Simulation summary

Compound & Symmetry & System & Theory & Remark & Closest lanthanum–nitrogen distance, charge state +2 [Å] & Lanthanum displacement from the lattice site in the +2 charge state [Å] & Closest lanthanum–nitrogen distance, charge state +1 [Å] & Lanthanum displacement from the lattice site in the +1 charge state [Å] & Closest lanthanum–nitrogen distance, charge state 0 [Å] & Lanthanum displacement from the lattice site in the 0 charge state [Å] \\
\hline
β-Si$_{3}$N$_{4}$ & - & La-on-Si substitution (LaSi) & DD-RSH-CAM & this charge state isn't settled & 2.32 & 2.32 & 2.30 & 2.20 & 2.29 & 2.21 \\
h-BN & P63/mmc & La on B's site & DD-RSH-CAM & this charge state isn't settled & 2.26 & 1.38 & 2.21 & 1.22 & 2.19 & 1.07 \\